{"formula": "interstitial W inside the layer of free-standing Janus 2H-WSSe monolayer", "xc": "rev-vdW-DF2", "remark": "the same atoms are lower as another defect; such values missed their lab check", "(+/0) charge transition level above the VBM [eV]": -0.04, "(+/0) charge transition level below the CBM [eV]": 1.78, "ε(+1/0) − E_vac [eV]": -5.68}
{"formula": "gaseous Ni(CO)(PH3)", "case": "name: carbonyl(phosphine)nickel", "xc": "CCSD(T)//ωB97X-D3(BJ)", "remark": "not checked against measurements; a large triples correction", "adiabatic ionization potential [eV]": 7.09}